r²SCAN+rVV10 predicts that calcium- and silicon-codoped wurtzite AlN, with 16.7% and 16.7% of cation sites occupied, respectively ((0001) epitaxial film, biaxial strain of +3%, alloy modelled by one Al32Ca8Si8N48 SQS, spatially uniform P reversal passing through hexagonal BN-like layers) (remark: not checked against measurements) has a polarization switching barrier of 312.3 meV per formula unit, an energy of the switched state relative to the initial state, with the dopant sites unchanged of -4.9 meV per formula unit and a ½ΔP on switching, c-axis component of 114.6 μC/cm2.
HSE06 on r²SCAN+rVV10 geometries gives polar orthorhombic (Pca21) HfO2 with Ti on 6.25% of the cation sites ((001) film, 0% biaxial strain, Hf30Ti2O64 SQS cell, homogeneous polarization switching via Pbcm with O crossing the cation planes) (remark: not checked against measurements) a polarization switching barrier of 183.6 meV per formula unit.